Calculated properties

PBEsol gives a Ni₂AuSn(001) slab (Cmcm, orthorhombic) (6.4 Å thick) an electron work function of 4.78 eV.
r2SCAN gives an In₃AsSb₂(101̄0) slab (P3̄m1, trigonal) (14.2 Å thick) an electron work function of 4.58 eV.